Calculated properties

DFT (r2SCAN) predicts that the (001) face of vanadium silver telluride V4AgTe8 (F-43m, #216) (slab thickness = 10.9 Å) has a magnetic moment per atom of 0.50 Bohr magnetons per atom.